DFT results

With HSE06, we obtain for BaCaAlO₃Cl [No. 129] a theoretical least direct gap of 5.10 eV.
With r2SCAN, we obtain for AgCuHgSnS4 [I-4] an energy of the cheapest swap of two unlike atoms of 0.14 eV.
Calculations on Rb₂CN₂ [No. 12] with the study of doping limits (r²SCAN+rVV10, against HSE06's band edges) yield a n-type doping limit below the conduction-band bottom of 0.72 eV and a p-type doping limit above the valence-band top of 1.17 eV.
With r²SCAN+rVV10, we obtain for the BaIrZn₃ (010) surface [No. 74] a work function of 2.61 eV.
Calculations on La2MnSb4 [P-4m2] with r²SCAN+rVV10 yield a largest atomic moment of 4.07 μB, a magnetisation of 0.26 T, a size of the spin polarisation at Fermi level of 35 % and a lead of parallel spins over the best other order of 5 meV per magnetic atom.
Calculations on Bi₂Te₂O₇ [No. 12] with r2SCAN yield a depth of the self-trapped hole's level of 1.52 eV and a hole self-trapping energy of 0.425 eV.
With r2SCAN, we obtain for BaZn₁₂ [No. 139] a theoretical band gap of 0.00 eV.
Calculations on FeAs2O6 [P-31m] with r²SCAN+U yield a volume of 10.2 Å³/atom.
With r2SCAN, we obtain for LiCePd₂As₂ [No. 164] a shear modulus of 33 GPa and a Young's modulus of 89 GPa.
Calculations on Va_Te[0] in TeSe [No. 1] (Te-rich) with r²SCAN+rVV10 yield a defect formation energy of 1.25 eV.
With HSE06, we obtain for Ca₂AgSbO₆ [No. 11] a theoretical band gap of 1.75 eV.
With r²SCAN+rVV10, we obtain for the SiAs₄Te₈ (311) surface [No. 216] a surface energy of 0.30 J/m2.
With HSE06, we obtain for CsGd2Ag3Te5 [Cmcm] a theoretical band gap of 1.66 eV.
Calculations on the (110) surface of Sc8Te [I4/mmm] with the study of adsorption in BEEF-vdW (on RPBE's structures) yield a spread of the adsorption energy of O over BEEF-vdW's ensemble of 0.47 eV.
Calculations on Zr2InN [P63/mmc] with r2SCAN yield a net moment of 0.00 μB/atom.
Calculations on La₆PtAg₅ [No. 65] with r2SCAN yield a density of 8.00 g/cm³, an energy above competing phases of 24 meV/atom, a cohesive energy of 4.05 eV/atom and a states at Fermi level of 0.78 per eV per atom.